First-principles data

Within hybrid DFT (HSE06), an In atom (bonded to 6 O at 2.06 to 2.34 Å; 5.2 Å into the amorphous InGa3Zn2O8 from the interface) in a stack of a-Al$_{2}$O$_{3}$/a-InGa$_{3}$Zn$_{2}$O$_{8}$ stack (remark: one small model of the interface) is found to have an In IAO charge (ground state) of 1.24 e.
pseudomorphic iron on tungsten (110) was studied in rev-vdW-DF2 (remark: the same calculation in r2SCAN+rVV10 missed its lab check on wetting), where its film growth energy per atom for ML 1 with unstrained bulk metal as the reference (negative sign = wetting) equals -0.11 eV, its energy per atom to add ML 2, referenced to strain-free bulk metal equals 0.07 eV, its energy per atom to add ML 3, referenced to strain-free bulk metal equals 0.26 eV, its formation energy of the first monolayer per unit area, from the bulk metal and the bare substrate equals -0.24 J m-2, its E$_{b}$ per atom at 1 ML vs. free atoms (positive = bound) equals 5.14 eV and its energy per atom to bury the first monolayer beneath the top substrate layer equals 0.54 eV.
LiC$_{6}$ [P6/mmm, #191] was studied in PBEsol + Boltzmann transport (remark: the same calculation in r2SCAN missed its lab check), where its a-axis phonon-limited resistivity at 373 K equals 3.86 μΩ·cm, its ρ$_{c}$(373 K), phonon-limited equals 27.9 μΩ·cm and its orientationally averaged phonon-limited resistivity at 373 K equals 5.41 μΩ·cm.
Within DFT (LDA), layered hexagonal (held flat) AlN with Mg on 25% of the cation sites and Ta on 12.5% of the cation sites (clamped to the wurtzite phase's (0001) plane at -1% biaxial strain, one quasi-random Al30Mg12Ta6N48 cell) (remark: not checked against measurements) is found to have an a-axis length of 3.169 Å and a lattice constant c of 4.458 Å.
gaseous Zn(SiH3)⁺ (singlet, cation of: (silyl)zinc) was studied in ωB97X-D3(BJ), where its q$_{Hirshfeld}$(Zn) equals 0.67 e and its Hirshfeld group charge q(silyl) equals 0.33 e.
the gas-phase ion-pair formation e⁻ + TiCp(OH)3 → TiCp(OH)2⁺ + OH⁻ + e⁻ was studied in PBE0-D3(BJ)//ωB97X-D3(BJ) (remark: not checked against measurements), where its thermodynamic threshold (T = 0 K) equals 9.02 eV.
the cleavage of the Si–H bond in the SiH(SiH$_{3}$)$_{2}$–H cluster model of silicon by F⁻ in aqueous solution (2 additional explicit water molecules, 1 M etchant, associative mechanism) was studied in PBE0-D3(BJ)/SMD//B3LYP-D4 (remark: this method missed its lab check), where its Gibbs energy change ΔG for forming the prereaction complex from the separated reactants at 25 °C equals 32.6 kJ mol⁻¹, its ΔG$_{TS1}$ relative to the sum of the isolated reactants (Si–F bond making, T = 25 °C) equals 53.9 kJ mol⁻¹, its Gibbs energy of the addition intermediate at 25 °C measured from the isolated reactants equals 46.1 kJ mol⁻¹, its free energy of the second transition state (Si–H bond breaking and hydrogen transfer) with respect to the isolated reactants at 25 °C equals 108.2 kJ mol⁻¹ and its Gibbs free energy of the product complex relative to the separated reactants at 25 °C equals -0.9 kJ mol⁻¹.
CH$_{2}$CN on Co/Si-terminated CoSi$_{2}$(110) was studied in rev-vdW-DF2, where its shortest C-Si distance (adsorbate C, surface Si) equals 1.97 Å, its shortest N-Si distance (adsorbate N, surface Si) equals 1.85 Å, its r(C–H) within the adsorbate equals 1.10 Å, its C–C bond length in the adsorbate equals 1.47 Å and its r(C–N) within the adsorbate equals 1.33 Å.
Within transition-state theory on rev-vdW-DF2//r²SCAN+rVV10 (no better than guessing on published processes), the initial uptake of RuO4 after the inhibitor hexafluoroacetylacetone (enol) (100 Pa; a layer with a one-molecule gap in each cell wherever it stays) on bare Cu(111) vs. methylated a-SiO$_{2}$ as a SiOCH model (2.8 nm⁻² Si-CH$_{3}$, 1.4 nm⁻² OH) (partial pressure of the precursor: 10 Pa) (remark: this method missed its lab check on sticking probabilities; first steps on ideal surfaces, not a film's selectivity; one patch of a glass that a learned potential made; the slab may have a lower form; this approach missed its lab check on selectivity; uptake on Cu(111) may be too high; uptake on SiOCH may be too low) is found to have a log10 of the Cu(111)/SiOCH uptake rate ratio at 150 °C of 13.8, a log10 of the Cu(111)/SiOCH uptake rate ratio at 250 °C of 11.9 and a log10 of the Cu(111)/SiOCH uptake rate ratio at 350 °C of 10.6.
Within DFT (PBEsol), a 5-atom Ta cluster on bare cubic TaN(100), distorted (remark: a soft, vacancy-free slab, unlike the real crystal; the same calculation in r2SCAN+rVV10 missed its lab check; reactions weren't searched for, so a lower one may exist) is found to have an energy of the configuration with broken surface bonds relative to the lowest-energy intact one of -1.00 eV.
A surface O atom (bonded to H and Hf; accepting an H bond from O, donating an H bond to O; 1.5 Å below the surface's top heavy atom; one of 2 alike) of amorphous HfO$_{2}$ bearing 6.7 OH groups per square nanometer was studied in r²SCAN ΔSCF on r²SCAN+rVV10 geometries (remark: its lab check passed, but had no case like this; one small patch, and a learned potential made the glass), where its O 1s binding energy (referenced to the vacuum level, calibrated to one measured line) equals 535.20 eV, its E$_{B}$(O 1s) − E$_{B}$(substrate O 1s) equals 0.85 eV, its O 1s CLS in the initial-state approximation, relative to the substrate peak equals -0.16 eV and its final-state term of ΔE$_{B}$(O 1s) relative to the substrate peak equals 1.01 eV.
The reaction SiH3CH3(g) → SiH2CH3* + H* (dissociative adsorption) at neighbouring atoms of two dimers in one row (bare Ge and bare Ge) on 2×1-reconstructed clean Si(001) (2.36 nm² surface cell) was studied in transition-state theory on r²SCAN+rVV10 (remark: this method missed its lab check on barriers; a state with two lone dangling bonds may have a lower, spin-polarized form), where its log k (base 10, s⁻¹) referenced to the adsorbed state, T = 800 °C equals 9.4 and its log k (base 10, s⁻¹) referenced to the adsorbed state, T = 1000 °C equals 9.9.
Within ωB97M-V/SMD//B3LYP-D4, the first intermediate in the aqueous cleavage of the Hf-O bond of Hf(OH)3-OZr(OH)3 (a cluster model of doped or mixed HfO2) by HF2⁻ (3 further explicit waters, etchant at 1 mol/L, a path on which the metal first binds the new group; at this point: with the bond whole and a new group other than water on the metal) is found to have a Hf-O WBO (bond to leaving group) of 0.78, an intrinsic atomic orbital (IAO) charge on the Hf center of 1.73 e, an IAO charge q(O) of the leaving atom of -0.87 e and a bond order (Wiberg) of the new Hf–F linkage of 0.59.
One Xe atom in amorphous SiOCN with 11% H (modelled as Si40O40N18C10H14) (at one cell's lowest site, centred 3.18 Å from the nearest atom of the undisturbed glass, closest contact Xe to H 3.20 Å) was studied in PBE0-D3(BJ) on r²SCAN+rVV10 geometries (remark: not checked against measurements; the glass is a bond-switching model), where its solution energy E$_{sol}$ (gas-phase reference, negative = bound) equals -0.51 eV.
P on Si's site next to interstitial O in beta-Si3N4 [P63/m] (charge -1, Cs symmetry, local vibrational mode: the highest of 2 found about its light atoms, mainly a stretch of P-O) was studied in PBEsol at r²SCAN's lattice (remark: may lie within the host's longitudinal optical band), where its mode frequency (harmonic) equals 1138 cm^-1.
Within HSE06 on r²SCAN+rVV10 geometries, a free-standing (100) film of 7 cation layers cut from tetragonal (P42/nmc) Hf0.5Zr0.5O2 (indexed on a 3.6 × 3.6 × 5.2 Å cell, Hf and Zr in alternate planes, bare) (remark: not checked against measurements) is found to have a bulk energy of the parent phase with respect to monoclinic P21/c bulk of 124.3 meV per cation.
One H2O molecule in amorphous SiCN:H with a hydrogen content of 21 at.% (simulation cell Si$_{46}$N$_{32}$C$_{26}$H$_{28}$) (static, min.-energy site, 1 cell, d(center–nearest atom) = 2.06 Å in pristine glass, min. contact d(H···N) = 1.80 Å) was studied in r²SCAN+rVV10 (remark: the glass is a bond-switching model; for the intact gas, which may also react with the glass), where its ω$_{harm}$ of the guest (highest mode, fixed host) equals 3790 cm^-1, its 2nd highest harmonic normal-mode frequency of the gas species with the glass network fixed equals 3090 cm^-1, its 3rd largest harmonic wavenumber of the guest species with the host immobilized equals 1600 cm^-1, its harmonic vibrational frequency of the guest's 4th highest mode with the glass atoms frozen equals 900 cm^-1, its harmonic vibrational frequency of the guest's 5th highest mode with the glass atoms frozen equals 520 cm^-1 and its harmonic vibrational frequency of the guest's 6th highest mode with the glass atoms frozen equals 420 cm^-1.
Within ωB97M-V//ωB97X-D3(BJ), gaseous GeCl2(acac) (name: (acetylacetonato)dichlorogermanium) (remark: not checked against measurements) is found to have an adiabatic electron affinity EA_ad (anion undergoes rearrangement) of 3.36 eV.
trisilylamine adsorbed on bare amorphous InGaZnO4 (coverage 0.86 per nm², intact) was studied in HSE06-D3//r²SCAN+rVV10 (remark: not checked against measurements; one small patch, and a learned potential made the glass; at best metastable, as a reacted form is lower in r2SCAN+rVV10), where its E$_{ad}$ (negative values indicate attraction to the surface) equals -2.01 eV.
the gas-phase dissociative ionization e⁻ + GaMe2(OiPr) → GaMe2⁺ + OiPr + 2 e⁻ was studied in B2GP-PLYP-D3(BJ)//ωB97X-D3(BJ) (remark: not checked against measurements), where its thermodynamic threshold (T = 0 K) equals 10.10 eV.
Within RPBE//rev-vdW-DF2, CH$_{3}$C(CH)NCCHN on Al/Co-terminated CoAl(110) (remark: the same calculation in rev-vdW-DF2 missed its lab check) is found to have a formation energy w.r.t. CH$_{4}$(g) + NH$_{3}$(g) + H$_{2}$(g) of 7.98 eV.
Within a mean-field microkinetic model on optB88-vdW//rev-vdW-DF2 (worse than guessing on published processes), RhSi growth on the Si-terminated (011) surface of MnP-type RhSi (lattice parameters b < a < c) by thermal ALD with Rh(CH$_{2}$CHCH$_{2}$)(CO)$_{2}$ first and SiH$_{3}$Cl second (doses: 10 Pa for 2 s then 100 Pa for 10 s, with 5 s purges) (remark: this model missed its lab check; growth from the precursor alone may be false; the model has no sink for the precursor's carbon, so any that stays limits growth; no sign that the precursor is stable; some by-products' volatility is assumed; a dose's limit may be the assumed depth at some temperatures) is found to have a maximum ALD window temperature in a 50–400 °C scan of 350 °C.
Within LAK on r²SCAN geometries, an O atom (bonded to 1 Ga and 3 Zn; 3.61 Å from the defect) at interstitial H (charge -1; as a hydroxyl; nearest metals Zn at 2.3 Å, Zn at 2.4 Å, Zn at 2.8 Å, Zn at 2.8 Å and In at 2.8 Å) in amorphous mixed oxide of indium, gallium and zinc in the atomic proportions 5:1:6 (remark: such values missed their lab check; a learned potential made the glass; it may ionize in a larger cell; metals trap two of the electrons, and in HSE06 such forms are almost never as stable as charge +1; includes a lasting rearrangement of the glass) is found to have a ¹⁷O quadrupole coupling constant (C_Q) of -3.28 MHz.
the first transition state in the aqueous cleavage of the In-O bond of In(OH)2(H2O)-OZn(OH)(H2O)2 (a cluster model of an oxide of In, Ga, Zn or Sn, such as IGZO or ITO) by HF2⁻ (3 further explicit waters, etchant at 1 mol/L, a path on which the metal first binds the new group; at this point: In-F forms) was studied in ωB97M-V/SMD//B3LYP-D4, where its In-O WBO (bond to leaving group) equals 0.45, its intrinsic atomic orbital (IAO) charge on the In center equals 1.56 e, its IAO charge q(O) of the leaving atom equals -1.01 e and its Wiberg bond index of the forming In–F bond equals 0.06.
Within DFT (LDA), (Ca, Zr)-codoped w-GaN with Ca on 12.5% and Zr on 12.5% of cation sites (zero pressure, one Ga$_{36}$Ca$_{6}$Zr$_{6}$N$_{48}$ SQS) (remark: not checked against measurements) is found to have a static dielectric constant perpendicular to c at fixed strain of 11.41 and an ε$_{33}$^S (static) of 13.71.
CCC* dissociation into C2* and C* on the Al-terminated RuAl(100) surface was studied in harmonic transition-state theory on optB88-vdW//rev-vdW-DF2 (remark: the same calculation in rev-vdW-DF2 missed its lab check on barriers), where its base-10 logarithm of the forward reaction rate constant in s⁻¹ at 200 °C equals -1.9, its base-10 logarithm of the forward reaction rate constant in s⁻¹ at 300 °C equals 0.7, its base-10 logarithm of the forward reaction rate constant in s⁻¹ at 400 °C equals 2.5 and its log10 of the reverse rate constant in s⁻¹ at 300 °C, per site at unit coverages equals 1.0.
the H-transfer step from adsorbed SiHCl$_{3}$ to the Mo(110) surface, SiHCl$_{3}$* → SiCl$_{3}$* + H* was studied in harmonic transition-state theory on rev-vdW-DF2 (remark: this method missed its lab check on barriers; it probably has a faster way to split; the saddle is mainly another motion than the bond's breaking), where its base-10 logarithm of the forward reaction rate constant in s⁻¹ at 200 °C equals 10.8, its base-10 logarithm of the forward reaction rate constant in s⁻¹ at 300 °C equals 11.1, its base-10 logarithm of the forward reaction rate constant in s⁻¹ at 400 °C equals 11.3, its log10 of the reverse rate constant in s⁻¹ at 300 °C, per site at unit coverages equals -7.8 and its base-10 logarithm of the reactive sticking coefficient at 300 °C equals -0.4.
Br in place of one Pd atom in the top plane of the Pd(111) surface (Br relaxes off the site) was studied in BEEF-vdW on rescaled rev-vdW-DF2 geometries (remark: the same calculation in rev-vdW-DF2 missed its lab check on pure metals), where its E$_{f}$(Br_Pd) vs. HBr(g) − 0.5 H$_{2}$(g) and solid Pd equals -0.50 eV and its solute segregation energy (zero at the corresponding site 4.5 Å deep, negative where this site is more stable) equals -1.96 eV.
Within ωB97M-V//ωB97X-D3(BJ), the polar dissociation of an isolated C$_{2}$F$_{3}$Br molecule by electron impact to isomerized CFBrCF⁺ and F⁻ (parent molecule: bromotrifluoroethylene) (remark: not checked against measurements; a ground state's spin is unsure) is found to have a thermodynamic threshold (T = 0 K) of 11.55 eV.
Within r²SCAN+rVV10 with PBEsol's Born charges and ε∞, rutile TiO2 with 1 Ge for Ti in 8 formula units ((110) film clamped to the lattice of IrO2, space group Cm, the ideal rutile cell's axes a ≤ b, single domain at 0 K and fixed strain) (remark: this method missed its lab check; for one orientation of the dopants; seems to include a switch that may be irreversible; the cell is polar, so this may be a frozen ferroelectric's response; r2SCAN+rVV10 missed a lab check of how strain shifts anatase's soft mode; undoped rutile TiO2 comes out much too soft) is found to have an electric-field-induced polarisation at 1 MV/cm along the softer of the two film-normal directions of 21.37 μC/cm² and a volumetric energy storage density (ESD) at 1 MV/cm across the film thickness in the softer bias polarity of 6.62 J/cm³.
Within r²SCAN+rVV10, C-doped polar orthorhombic Hf$_{0.5}$Zr$_{0.5}$O$_{2}$ (Pca2₁) with C on 3.12% of cation sites (σ = 0, Zr$_{16}$Hf$_{15}$CO$_{64}$ SQS (one configuration), monodomain, direction 1 = longest axis, direction 3 = +P defined from the fluorite structure) (remark: not checked against measurements) is found to have an e$_{33}$ of -1.16 C m⁻², an e$_{31}$ of -1.42 C m⁻², an e$_{32}$ of -1.41 C m⁻², an e$_{15}$ of -0.23 C m⁻² and an e$_{24}$ of 0.55 C m⁻².
Within r²SCAN+rVV10, Na adatom on a free-standing 1H-MoTe$_{2}$ monolayer with a V_Te2 column vacancy (top and bottom Te of the same column missing) (remark: not checked against measurements) is found to have a penetration barrier through the sheet from the landing site of 1.73 eV.